Crystal & Case & Theory & Remark & Result \\
\hline
TiN(001)/a-Al2O3/TiN(001) (+5.2 O/nm²) & added Al atom (bonded to 5 O at 1.84 to 2.02 Å and 1 N at 2.04 Å; 2.0 Å into the amorphous Al2O3 from the electrode's outer plane) at Al on Ti's site (2.0 Å into the amorphous Al2O3 from the electrode's outer plane) in a stack & r2SCAN ΔSCF & atoms' shifts narrowly missed their lab check; one small model of the interface; the stack has a lower, rebuilt form; includes a wider rearrangement of the stack; atoms move off their sites; the oxide's binding energies are probably too high & binding energy of the aluminum 2p core level from the Fermi energy, calibrated using one experimental line 74.43 eV \\
Si3N4 on the polar faces of Al0.25Ga0.75N & mean line of the regular Al atoms inside the Al0.25Ga0.75N in a stack & PBEsol ΔSCF on HSE06 geometries & one small model of the interface & Al 2p core-level binding energy with respect to the valence band maximum of Al0.25Ga0.75N, calibrated against one experimental line 72.27 eV \\
amorphous Al2O3 on amorphous InGa3Zn2O8 & mean line of the regular Al atoms inside the amorphous Al2O3 in a stack & PBEsol ΔSCF on HSE06 geometries & one small model of the interface & Al 2p binding energy relative to the valence band maximum of amorphous InGa3Zn2O8, calibrated to one measured peak 72.80 eV \\
amorphous HfO2 film with Ti3AlC(001) top and bottom electrodes & mean line of the regular Al atoms inside the electrode in a stack & LAK ΔSCF on r2SCAN geometries & one small model of the interface & binding energy of the aluminum 2p core level from the Fermi energy, calibrated using one experimental line 72.19 eV \\
GaN(0001) with an overlayer of Al2O3 & mean line of the regular Al atoms inside the amorphous Al2O3 in a stack & HSE06 ΔSCF & one small model of the interface; the glass has partly ordered & Al 2p core-level binding energy with respect to the valence band maximum of GaN, calibrated against one experimental line 72.97 eV \\
amorphous Al2O3 between W(110) electrodes with 6.2 more O per nm² & added Al atom (bonded to 1 O at 1.95 Å and 8 W at 2.65 to 3.18 Å; in the electrode's outer plane) at Al on W's site (in the electrode's outer plane) in a stack & PBEsol ΔSCF on r2SCAN geometries & atoms' shifts narrowly missed their lab check; one small model of the interface; the stack has a lower, rebuilt form; includes a wider rearrangement of the stack; the oxide's binding energies are probably too high & binding energy of the aluminum 2p core level from the Fermi energy, calibrated using one experimental line 73.06 eV \\
TiN(001)/a-HfO2/TiN(001) (+5.2 O/nm²) & added Al atom (bonded to 2 O at 1.77 to 1.81 Å and 2 N at 1.86 to 1.90 Å; 0.9 Å outside the electrode's outer plane) at Al on Ti's site (0.9 Å outside the electrode's outer plane) in a stack & LAK ΔSCF on r2SCAN geometries & atoms' shifts narrowly missed their lab check; one small model of the interface; the stack has a lower, rebuilt form; includes a wider rearrangement of the stack; atoms move off their sites; the oxide's binding energies are probably too high & binding energy of the aluminum 2p core level from the Fermi energy, calibrated using one experimental line 73.49 eV \\